Simulation summary

At the r2SCAN on r2SCAN+rVV10 geometries level, a freestanding (010)-oriented brookite (Pbca) TiO2 film 2 cation layers thick (bare slab, Miller indices for a 9.2 × 5.4 × 5.1 Å cell) (remark: not checked against measurements; these methods wrongly put other TiO2 phases below rutile) shows an energy of the crystal that it was cut from relative to the bulk rutile (P42/mnm) phase of -28.7 meV per cation.